Simulation summary

- monoclinic ZrPt<sub>3</sub>Ge<sub>2</sub>Si<sub>2</sub> [Pm, monoclinic], using the ZrNi<sub>3</sub>Ge<sub>2</sub>Si<sub>2</sub> cell parameters: r2SCAN meta-GGA mean density of states in a window of roughly ±0.2 eV centred on E<sub>F</sub> 0.377 states/eV per atom